DFT results

Formula	Symmetry	Method	Result
Cu<sub>9</sub>CaSi<sub>2</sub>(312) surface	I4<sub>1</sub>/amd	r²SCAN	surface energy γ 1.5 J/m2
Ag<sub>2</sub>TeBr<sub>6</sub>	R-3	HSE	calculated band gap 2.9 eV